DFT results

Compound; Symmetry; System; Method; Remark; net magnetic moment μ [μ_B/atom]
Fe1 Ir2 Pd1; No. 166; (11-20) face, 4.0-Å-thick slab; r²SCAN; -; 0.8
Mn3Ir; Pm-3m; (111) surface, 4.1 Å film; rev-vdW-DF2; doubtful: the cells may be in different spin or electronic states, so their differences needn't come from the stated change; 0.0